Computed values

crystal  symmetry  case  method  remark  me* [m_e]
ordered Na0.75Li0.25S  P-3m1  biaxially strained by +1.2% in the (0001) plane  vdW-DF-cx  -  0.79
InAl5N6  Cm  -  revTPSS  -  0.26
ordered Hf0.75Zr0.25O2  P-42m  -3% axial strain in the [001] direction  GLLB-SC  -  1.06
ZrSn3S8  R-3m  -1% axial strain in the [0001] direction  RPBE  -  0.18
Pb3SnTi2O9  Cmmm  -  DFT-PBEsol  doubtful  1.17
ordered Cd0.2Zn0.8S  I-4m2  fixed CdZn4Se5 cell  DFT (LDA)  -  0.12
delafossite LuAgO2  R-3m  -  DFT-PBE  -  0.47
Ta2O5  Pmmn  -  DFT-PBE  -  0.47
AgHF2  R-3m  -  PBE+D4  -  0.57
ZrS2  Pca21  +1.5% uniaxial strain along [100]  rev-vdW-DF2  -  0.80
RbGaSiO4  P63  -  DFT-PBE  -  0.45
SnCdO2  P4mm  -  PBE+D3(BJ)  -  0.37
WMo3Te8  Imm2  at 1.5 GPa  optB88-vdW  doubtful  0.54
AlB3N4  Imm2  2 GPa  GFN1-xTB (tight binding)  -  0.84
La2GeBr2  R-3m  -  rev-vdW-DF2  -  0.36
vacancy-ordered double perovskite Rb2SnBr6  -  -  DFT-PBEsol  -  0.38
NaH2As3O9  P-1  -0.5% biaxial strain in the (001) plane  r²SCAN+rVV10  -  0.51
β-Hg2MoO4  -  uniaxial ε_[001] = +2.4%, ε⊥ = 0  r²SCAN+D3(BJ)  doubtful  1.02
Pb2ZrSnO6  I4/m  16 GPa  DFT-PBEsol  -  0.29
SnZn5S6  P3m1  -  LDA (VWN)  -  0.88
Re2O4Cl5  P1  -  r²SCAN+rVV10  doubtful  4.38
YLaSiGeO7  P1  +3.6% biaxial strain in the (010) plane, other dimensions held  DFT (r2SCAN)  -  0.51
YAlN2  P3m1  -  revPBE  -  0.24
LiNbO3-type MgSiO3  -  biaxially strained by -1.2% in the (0001) plane  RPBE  -  0.45